Calculated properties

formula; symmetry; system; method; remark; result
Al3AsSb2; #44; -; PBEsol; -; "D_calc 4.106 g/cm^3; average nearest-neighbor distance 2.534 angstrom; lattice parameter a 4.250 angstrom; unit-cell parameter b 12.72 angstrom; lattice parameter c 5.977 angstrom; mean distance d_avg of the 4 nearest atoms from the Al site 2.598 angstrom"
ordered CuIn0.5Ga0.5O2; #187; +1.5% uniaxial deformation along [0001]; PBE; -; "lattice parameter a 3.169 angstrom; lattice parameter c 23.64 angstrom; D_calc 6.068 g/cm^3; average nearest-neighbor distance 1.938 angstrom; smallest first-neighbour distance of oxygen 1.873 angstrom; first-shell O bond distance (max.) 2.077 angstrom"
Pt2SnTe6; P-3m1; -3% uniaxial strain along [1-100], other dimensions held; PBE+D3(BJ); -; "average nearest-neighbor distance 2.769 angstrom; smallest first-neighbour distance of tin 2.950 angstrom; first-shell Sn bond distance (max.) 2.989 angstrom"
RuSnSr2O6; #87; -; PBE; -; formation enthalpy -1.96 eV per atom
L11 CuPt; #166; -; PBEsol; doubtful; DOS within ~0.2 eV of EF 0.444 states/eV per atom
HfSi3O8; #21; -; r2SCAN; -; formation enthalpy -2.89 eV per atom
AlZnPS; #160; -; PET-OMAD-S (machine-learned potential); -; formation enthalpy -0.71 eV per atom
Al4GaInAs6; #21; (001) biaxial strain, ε = -1.2%; PET-MAD-S 1.6+D3(BJ) (machine-learned potential); -; "strain-induced change in total energy 2.145 meV/atom; average in-plane normal stress (+ tensile, − compressive) -1.231 GPa"